First-principles data

At the r²SCAN level, Ti5TaRh4 (space group P4/mmm) shows a real dielectric function ε_1(633 nm) of 1.8 and an optical dielectric constant (imaginary part, 633 nm) of 16.
According to r²SCAN, orthorhombic Y2CuSn3 (space group Fmmm) has a real dielectric function ε_1(633 nm) of -1.8 and an optical dielectric constant (imaginary part, 633 nm) of 27.
According to r²SCAN, orthorhombic AuSi (space group Cmcm) has a real dielectric function ε_1(633 nm) of 15 and an optical dielectric constant (imaginary part, 633 nm) of 16.
At the r²SCAN level, monoclinic Ca8Rh2Sn (space group C2/m) shows a real dielectric function ε_1(633 nm) of -2.8 and an optical dielectric constant (imaginary part, 633 nm) of 14.
According to r²SCAN, tetragonal TaRu2Rh (space group P4/mmm) has a real dielectric function ε_1(633 nm) of 3.5 and an optical dielectric constant (imaginary part, 633 nm) of 26.
At the r²SCAN level, tetragonal YPd2Al2 (space group P4/nmm) shows a real dielectric function ε_1(633 nm) of -11 and an optical dielectric constant (imaginary part, 633 nm) of 8.2.
According to r²SCAN, hexagonal Mg6CdIn (space group P-6m2) has a real dielectric function ε_1(633 nm) of -32 and an optical dielectric constant (imaginary part, 633 nm) of 20.
According to r²SCAN, trigonal MgPd2In2 (space group P-3m1) has a real dielectric function ε_1(633 nm) of -2.2 and an optical dielectric constant (imaginary part, 633 nm) of 7.7.